First-principles data

Formula  Symmetry  Case  Method  Remark  Result
Co3PdNi3  R3  -  EAM (force field)  -  cell volume per atom 11.7 Å³/atom
In4S3Te3  Cm  -  PBE+D3  doubtful: the gap is so narrow that the bands may be crossed or inverted  theoretical E_g 0.11 eV
PtPd3SiGe3  Pm  biaxially strained by +1% in the (001) plane  PBE  -  lattice parameter a 5.848 angstrom; unit-cell edge length b 3.639 angstrom; c 6.181 angstrom; crystallographic density D_x 9.599 g/cm^3; average nearest-neighbor distance 2.505 angstrom; shortest center-to-vertex distance in the Ge coordination polyhedron 2.527 angstrom
NiZnNI  R3m  -  LDA  doubtful: it includes the strain energy of another functional's geometry  formation enthalpy 0.29 eV atom⁻¹
Sb3GaSe4Te2  -  2D sheet, in-plane strain: +3%, biaxial  PBE0@PBE  doubtful  EA 4.17 eV
Ag2TaNbO6  R3  -  revPBE  -  theoretical lowest direct bandgap 1.758 eV
Ca2TiSnO6  Fm-3m  -  PBEsol  -  theoretical E_g 3.20 eV
RuPtO4  Cmmm  under uniaxial strain of +1.5% in the [010] direction, other dimensions fixed  PBE  -  near-Fermi-level density of states (DOS, window half-width ≈ 0.2 eV) 0.624 states/eV per atom